DFT results

compound  system  method  remark  N 1s binding energy (referenced to the vacuum level of the adsorbate-free surface, calibrated to one measured line) [eV]
fluorinated m-HfO2(-111) at a coverage of 18.3 F atoms nm⁻²  N atom (bonded to H, C and Si; one of 2 alike) of intact adsorbed SiH2(NHtBu)2, areal coverage of 0.76 per square nanometer  PBEsol ΔSCF on r2SCAN+rVV10 geometries  its lab check passed, but had no case like this; the surface is metastable, as it has a lower form; a bond of the surface opens  403.72
α-cristobalite SiO2(101) at a surface fluorine coverage of 4.9 nm⁻²  N atom (in C6H18N3Zr; bonded to 2 C and Zr; one of 2 alike) of reacted Zr(NMe2)4 (split into C6H18FN3Zr (with F from the slab, on O and Si) and C2H6N (on Si)), areal coverage of 0.61 per square nanometer  HSE06 ΔSCF on r2SCAN+rVV10 geometries  its lab check passed, but had no case like this; other products may be lower  404.20